FePSe [P21/c] was studied in r2SCAN meta-GGA, where its number of electrons in occupied 3d states per Fe atom equals 7.0, its barycentre of the filled part of the Fe 3d band referenced to the valence band edge Ev equals -1.63 eV, its number of electrons in occupied 3p states per P atom equals 3.4, its barycentre of the filled part of the P 3p band referenced to the valence band edge Ev equals -3.67 eV, its number of electrons in occupied 4p states per Se atom equals 4.2 and its barycentre of the filled part of the Se 4p band referenced to the valence band edge Ev equals -4.58 eV.